A C atom (in a molecule with no bond to the surface; bonded to 2 H and 2 C; one of 2 alike) of intact adsorbed (benzene)(1,3-cyclohexadiene)ruthenium on amorphous SiO2 bearing 4.1 OH groups per square nanometer (adsorbed at an areal density of 0.69/nm²) was studied in PBEsol ΔSCF on r2SCAN+rVV10 geometries (remark: not checked against measurements; one small patch, and a learned potential made the glass; the surface is metastable, as it has a lower form), where its core-level C 1s binding-energy shift (relative to C bonded to 2 H and 2 C in gaseous Ru(C6H6)(chd)) equals -0.02 eV.